[rev-vdW-DF2] adlayer of CHC on Si-terminated IrSi(011) (axes b < a < c), A = 1.57 nm² (remark: not checked against measurements; lies above a mixture of thinner and denser layers in rev-vdW-DF2): mean formation energy per adsorbate (8.9 per nm², against CH4(g) and H2(g)) = 3.78 eV
[DFT-HSE06] non-bridging O with a dangling bond, bonded to one Ge, near the GeO2/Ge(001) interface of model 2, 4.3 Å into a-GeO2 from interface 2, E_F = E_VBM(Ge), H2 molecule reference (remark: one site in one model; not checked against measurements): formation energy from the H-passivated site (charge 0) = 3.09 eV, formation energy from the H-passivated site (charge -1) = 2.07 eV
[RPBE//rev-vdW-DF2] CH4 adsorbed on the Ru(0001) surface precovered with 5.9 × 10^14 I atoms/cm², A = 1.02 nm² (remark: the same calculation in rev-vdW-DF2 missed its lab check on clean surfaces): adsorption energy (negative if bound) = 0.15 eV, change in adsorption energy from the clean surface (positive if weaker) = 0.04 eV
[harmonic transition-state theory on rev-vdW-DF2] elementary step CF3C(O)CO* + * → CC(CF3)O* + O* on Rh(211) (remark: this method missed its lab check on barriers): log10 of the forward rate constant in s⁻¹ (200 °C) = 5.6, log10 of the forward rate constant in s⁻¹ (300 °C) = 6.8, log10 of the forward rate constant in s⁻¹ (400 °C) = 7.7, log10 of the backward rate constant in s⁻¹ (300 °C, per site at unit coverages) = 2.2
[RPBE//rev-vdW-DF2] cyclo[C(O)CH2CHCHCHCHCH2CH] adsorbed on Cu(111) (remark: the same calculation in rev-vdW-DF2 missed its lab check): formation energy (against H2O(g), CH4(g) and H2(g)) = 12.33 eV
[PBEsol + Boltzmann transport with a constant relaxation time] orthorhombic As2 Hf3 (space group Pnma, orthorhombic), r2SCAN-relaxed structure, b < c < a (remark: the same calculation in r2SCAN missed its lab check on Hall coefficients for a constant mean free path): ordinary weak-field Hall coefficient at 295 K (negative if electron-like) (field along a) = -7.51 ×10⁻¹⁰ m³/C, ordinary weak-field Hall coefficient at 295 K (negative if electron-like) (field along b) = -27.4 ×10⁻¹⁰ m³/C, ordinary weak-field Hall coefficient at 295 K (negative if electron-like) (field along c) = 2.25 ×10⁻¹⁰ m³/C, ordinary weak-field Hall coefficient at 295 K (negative if electron-like) (averaged over directions) = -10.9 ×10⁻¹⁰ m³/C
[r2SCAN+rVV10] (101) surface of α-cristobalite SiO2 with a single-silanol density of 4.9 nm⁻², etch step (*O)2(*S)SiF + HF(g) → (*O)2SiF2 + *SH (HF breaking the Si-S back bond; S in place of one of the site's O neighbours), in-plane cell area of 1.63 nm²: Si-F distance at the transition state (a bond that the reaction forms) = 1.89 Å, S-H distance at the transition state (a bond that the reaction forms) = 1.55 Å, F-H distance at the transition state (a bond that the reaction breaks) = 1.23 Å, Si-S distance at the transition state (a bond that the reaction breaks) = 2.26 Å, lower bound on the transition state's imaginary frequency = 800 cm-1
[ωB97M-V/SMD//B3LYP-D4 with no outer waters] [Fe(NH3)3(H2O)3]³⁺ in aqueous solution, spin-5/2 octahedral complex: HOMO energy = -11.689 eV, LUMO energy (may be a diffuse state) = -2.194 eV, continuum solvation energy = -1870.3 kJ/mol, dipole moment (about the center of mass) = 2.42 D
[ωB97M-V/SMD//B3LYP-D4 with no outer waters] aqueous conversion of [Hg(C3H4N2)(OH)(H2O)]⁺ (T-shaped, singlet, ligand bound by 1 ring N, protonated at ring N) to [Hg(C3H4N2)(OH)]⁺ (linear, singlet, ligand bound by 1 ring N, protonated at ring N), balanced by liquid water; ligand, in any protonation state: pyrazole (remark: not checked against measurements): standard Gibbs energy change at 25 °C = -3.5 kJ/mol
[a collision-limit estimate on ωB97M-V//PBE0-D3(BJ)] gas-phase reaction ZnH2 → ZnH + H (remark: not checked against measurements): log10 of an upper bound on the high-pressure rate constant in s⁻¹ (200 °C) = -20.0, log10 of an upper bound on the high-pressure rate constant in s⁻¹ (300 °C) = -13.6, log10 of an upper bound on the high-pressure rate constant in s⁻¹ (400 °C) = -9.1
[PBEsol + Boltzmann transport] β-zirconium monosilicide (space group Cmcm, orthorhombic) (remark: the same calculation in r2SCAN missed its lab check): phonon-limited resistivity at 295 K (along a) = 12.9 μΩ cm, phonon-limited resistivity at 295 K (along b) = 12.6 μΩ cm, phonon-limited resistivity at 295 K (along c) = 10.1 μΩ cm, phonon-limited resistivity at 295 K (averaged over directions) = 11.7 μΩ cm
[ωB97X-D3(BJ)] vapor-phase SiH2Cl2 addition to MoOCl4 producing Mo(SiH2ClO)Cl5: Hirshfeld charge on the Mo in the first reactant = 0.82 e, Si-Cl distance (reacting bond in the second reactant) = 2.04 Å, Si-Cl Mayer bond order (reacting bond in the second reactant) = 1.18, Hirshfeld charge on the Si in the second reactant = 0.35 e
[DFT-r2SCAN] cubic CaF2 (calcium fluoride) (space group Fm-3m, cubic), CaF2 prototype, tensile axis ∥ [100], all other σ_ij = 0 (remark: past the first instability in r2SCAN): volume change (at 42.5% tensile strain) = 39.5 %, volume change (at 45% tensile strain) = 43.2 %, volume change (at 47.5% tensile strain) = 47.1 %, volume change (at 50% tensile strain) = 51.2 %, volume change (at 52.5% tensile strain) = 55.5 %, volume change (at 55% tensile strain) = 59.9 %
[DFT-r2SCAN] wurtzite AlN with O on 6.25% of the anion sites and compensating vacancies on 2.08% of the cation sites, stress-free, Al47N45O3 cell (remark: the same calculation in r2SCAN+rVV10 missed its lab check): optical permittivity perpendicular to c = 4.07, optical permittivity along c = 4.25
[RPBE//rev-vdW-DF2] Ti(N(CH3)2)2(NH3)Cl2 adsorbed on N/Ti-terminated TiN(100) (remark: the same calculation in rev-vdW-DF2 missed its lab check): formation energy (against Ti(s), CH4(g), NH3(g), HCl(g) and H2(g)) = -0.08 eV
[r2SCAN+rVV10] clean W(110) surface, H2O adsorbed on a full inhibitor layer of butylphosphonic acid (bound by BuPO3H2 → PC4H10O3* + ½ H2; 5.4 per nm²), supercell area of 1.48 nm²: shortest distance from the molecule's O to the surface's W = 2.22 Å, shortest distance from the molecule's O to the surface's H = 1.39 Å, shortest distance from the molecule's H to the surface's O = 1.44 Å, elongation of the molecule's most stretched O-H bond on adsorption = 6 %, net Bader charge of the adsorbed molecule = 0.02 e
[optB88-vdW//rev-vdW-DF2] ring opening of adsorbed cyclo[CCCHCHCH] to CHCHCHCC* on Mo(111) (remark: not checked against measurements): reaction energy (each species adsorbed separately) = -0.26 eV
[r2SCAN+rVV10] wurtzite AlN containing 16.7 at.% yttrium relative to total cations, (0001) layer biaxially strained by +2%, one Al40Y8N48 quasirandom cell, no configurational averaging (remark: this method missed its lab check): electromechanical coupling kt² = 14.5 %
[ωB97M-V/SMD//B3LYP-D4 with no outer waters] [Ni(C3H5NO2S)(H2O)3]⁰(aq), octahedral, triplet, ligand bound by 1 amine N, 1 carboxyl O and 1 thiol S; ligand, in any protonation state: L-cysteinate: Wiberg bond order from Ni to the ligand's amine N = 0.22, Wiberg bond order from Ni to the ligand's carboxyl O = 0.18, Wiberg bond order from Ni to the ligand's thiol S = 0.35, lowest Wiberg bond order from Ni to water = 0.12, highest Wiberg bond order from Ni to water = 0.14
[ωB97M-V//ωB97X-D3(BJ)] gas-phase dissociation YH(OEt)2⁻ → Y(OEt)2 + H⁻ (remark: not checked against measurements): dissociation energy at 0 K = 2.70 eV
[ωB97M-V//ωB97X-D3(BJ)] TeOF2 + O channel of gas-phase TeO2F2 dissociation (remark: not checked against measurements): bond dissociation energy at 0 K = 1.72 eV
[DD-PBE0] N_O defect in a-Ga-Zn-O (Ga/Zn = 1/5), in place of an O atom that had two Ga neighbors at 1.82 and 1.84 Å and one Zn neighbor at 1.98 Å (remark: a learned potential made the glass; not checked against measurements, and a related check on crystals missed; one site in one model): reaction energy of filling the O vacancy (negative if favourable) (from ½N2, charge 0 when empty and -1 when filled, Fermi level at the conduction band minimum) = -0.92 eV, reaction energy of filling the O vacancy (negative if favourable) (from ½N2, charge +2 when empty and -1 when filled, Fermi level at the conduction band minimum) = -2.08 eV
[r2SCAN+rVV10 on r2SCAN geometries] p(2×2)-reconstructed clean Si(100) with buckled dimers, one impact of a neutral 25 eV H atom, normal incidence, aimed 0.1 Å from the topmost Si atom, impact parameters 0.10 Å to top-layer Si and 1.82 Å to Si lying 1.4 Å below the top, slab temperature 0 K, at maximum force on the projectile (remark: not checked against measurements; the pseudopotentials make the closest collision's repulsion too low; one trajectory, not a mean): potential energy (relative to the slab at rest and the projectile far away) = 23.75 eV
[LAK + Landauer transport] Zn at the Σ11 (113)[1-10] symmetric tilt grain boundary in fcc Ir, substitutional solute on the Ir site, 1.17 atoms nm⁻² (remark: the same calculation in r2SCAN missed its lab check on pure metals' clean boundaries; may not be converged): specific resistance added to the clean boundary's = 0.076 fΩ m², specific resistance = 0.375 fΩ m², mean electron reflection probability = 42.9 %, Landauer conductance per area = 1.145 ×10¹⁵ S/m²